compound, system, functional, greatest force pulling the Au back [eV/Å], rise of the Au at the greatest force [Å], angle of its flight from the normal (as the Au comes clear) [degrees], kinetic energy of its lateral motion (as the Au comes clear) [eV], kinetic energy of the slab (as the Au comes clear) [eV], largest displacement in the slab (as the Au comes clear) [Å]
pristine gold (100) surface, "recoil ejection of Au from the surface, kick along the outward normal to the Au atom, which has 8 Au-Au bonds to the surface and is outermost, 1.35 nm² cell at 0 K, one trajectory after a recoil of 4.465 eV", r2SCAN molecular dynamics, 1.49, 1.76, 0, 0.00, 0.25, 0.18